Simulation summary

| crystal | space group | case | method | remark | result |
|---|---|---|---|---|---|
| HCO adsorbed on the Ru(0001) surface with 2.5 preadsorbed acetylacetonate ligands per nm² | - | 1.59 nm² cell, acac: acetylacetonate | rev-vdW-DF2 | an adsorbed state may be short-lived | net QTAIM charge on the adsorbate -0.56 e; adsorption-induced work function change 0.02 eV; highest harmonic vibrational frequency of the adsorbate 2762 1/cm |
| hydroxylated wurtzite ZnO(10-10) bearing terminal OH, bridging OH and H<sub>2</sub>O at 3.0, 3.0 and 3.0 per nm² respectively | - | C atom (in C4H10AlO; bonded to 3 H and Al) of the adsorbed product of the step O-H* + AlMe2(OiPr) → O-AlMe(OiPr)* + CH4, adsorbed at an areal density of 0.75/nm² | r²SCAN ΔSCF on r²SCAN+rVV10 geometries | not checked against measurements; the product may have lower forms | ΔE<sub>B</sub>(C 1s) relative to gaseous Me2AlOiPr (reference C bound to 3 H and Al) -1.30 eV; initial-state part of the C 1s shift (relative to C bonded to 3 H and Al in gaseous AlMe2(OiPr)) -0.50 eV; screening part of the C 1s XPS binding-energy shift relative to C bonded to 3 H and one Al in gas-phase DMAI -0.80 eV |
| V_O with added H near the a-HfO<sub>2</sub>/a-Al<sub>2</sub>O<sub>3</sub> interface | - | z = 0.9 Å into amorphous Al<sub>2</sub>O<sub>3</sub>, with z = 0 at interface 1 | HISS | one site in one model; a metastable level in HSE06; the glass itself may hold the carrier; the same calculation in HSE06 missed its lab check | E(+1/0) − E<sub>V</sub>, with E<sub>V</sub> of amorphous HfO<sub>2</sub> 5.63 eV |
| α-cristobalite SiO<sub>2</sub>(101) with a single-silanol density of 4.9 nm⁻² | - | band of the Ru-N stretch of NH2 bonded to N and Ru (mixed with the skeletal bend at NH bonded to N and Ru; one mode per cell) at the reacting site after the step O-Ru(EtCp)* + N2H4 → O-Ru(NHNH2)* + EtCpH (earlier: Ru(EtCp)(dmpd) binds at O-H and loses dmpd as Hdmpd; dmpd = 2,4-dimethylpentadienyl), 1.6 nm² surface cell | r²SCAN+rVV10 | such values missed their lab check in r2SCAN+rVV10; the product may have lower forms; less sure, as it couples to atoms that were held | harmonic vibrational frequency 453 1/cm; harmonic frequency with H replaced by D 417 1/cm |
| breaking of the Mo-O bond in a cluster model of MoO<sub>3</sub>, MoO<sub>2</sub>(OH)-OMoO<sub>2</sub>OH, on reaction with NH<sub>3</sub> in the aqueous phase | - | with 3 extra explicit water molecules and 1 M etchant, route where the new group first attaches to the metal | B3LYP-D4/C-PCM | this method missed its lab check; B3LYP-D4 and ωB97M-V disagree, so the saddle may be misplaced; the metal has fewer neighbors than in many solids, so may react far more easily than its film; the metal may hold too few waters; ωB97M-V's barriers on metals are below measured ones; forms with a further bridge, which can be much lower, were left out | Gibbs free energy increase at 25 °C between the two points that define the ωB97M-V barrier 99.8 kJ mol⁻¹ |
| amorphous indium zinc oxide with an atomic In:Zn ratio of 1:2 | - | O atom (neighbours Zn at 1.92 Å (which has 4 O), In at 2.08 Å (5 O), Zn at 2.14 Å (4 O), In at 2.20 Å (6 O)), pristine, quenched model 2, 1 eV broadening, energies calibrated against the measured ZnO peak | LAK with a full core hole on r²SCAN geometries | not checked against measurements; a learned potential made the glass | absolute height of the 1st of 4 peaks in the oxygen K-edge absorption spectrum 1.00 Mb; O K-edge absorption cross section at the 2nd of 4 peaks 0.77 Mb; absolute height of the 3rd of 4 oxygen K-edge absorption peaks 0.70 Mb; oxygen K-edge X-ray absorption cross section at peak 4 of 4 0.55 Mb |
| cluster of 4 bismuth atoms on an octahedrally coordinated (1T) SnS<sub>2</sub> monolayer | - | most stable configuration found, no reaction with the surface | PBEsol | the same calculation in r2SCAN+rVV10 missed its lab check; the intact adatom is only metastable | binding energy per atom relative to isolated adatoms (positive = bound) 1.09 eV; detachment energy of one atom to an isolated adatom 1.69 eV |
| the reaction CoCp2(g) + 4 SiH3Cl(g) → CoSi2(s) + 2 SiCl2(g) + 5 C2H2(g) + 6 H2(g) | - | - | r²SCAN+rVV10//rev-vdW-DF2 | this method missed its lab check, putting depositions too far uphill | ZPE-uncorrected reaction energy (electronic energies only) 12.46 eV; free energy change of the reaction at 200 °C, 1 bar of each gas 6.41 eV; free energy change of the reaction at 300 °C, 1 bar of each gas 5.30 eV; free energy change of the reaction at 400 °C, 1 bar of each gas 4.17 eV |
| hexagonal lanthanum oxide | - | substitutional nickel impurity at the lanthanum site (Ni<sub>La</sub>), charge -2, spin 1/2, about C1 symmetry, nucleus: O with 1 Ni at 2.10 Å and 5 La at 2.58 to 2.84 Å, 2.1 Å from the atom with the most spin | HSE06 | - | local p-channel spin population (PAW-sphere projection) 0.034 electrons |
| tungsten | Im-3m, #229 | Al-O pair (Al on W's site and interstitial O), 108-atom host supercell | r2SCAN | - | Al–O separation in the most stable configuration found 1.76 angstrom |
| β-gallium oxide | C2/m, #12 | magnesium–tin complex (Mg<sub>Ga</sub>–Sn<sub>Ga</sub>), charge state 0, at the Ga site coordinated by 6 O at 1.94–2.07 Å | r2SCAN | such values missed their lab check | initial-state ΔBE(O 1s) vs. defect-free crystal (single atom at r = 3.3 Å from defect center) -0.75 eV; initial-state O 1s core-level binding-energy shift relative to the perfect crystal (single atom 3.4 Å from the defect center, lower value of the 2 inequivalent sites at that distance) -0.49 eV; O 1s BE(defective) − BE(pristine), initial state only, 2-atom mean for the higher-valued of 2 kinds of site at 3.4 Å from the defect centre 0.43 eV |
| trinickel aluminide | Pm-3m, #221 | He<sub>i</sub> diffusion, p(He) = 1 bar, dilute-solution approximation, compound formation neglected | r²SCAN+rVV10 + harmonic transition-state theory on rescaled r²SCAN geometries and vibrations | not checked against measurements; run without spin, though r2SCAN would give the crystal moments | log₁₀ of the permeability Φ (atoms m⁻¹ s⁻¹) at 100 °C -51.4; log₁₀ of the permeability Φ (atoms m⁻¹ s⁻¹) at 400 °C -20.8; log₁₀ of the permeability Φ (atoms m⁻¹ s⁻¹) at 800 °C -6.6 |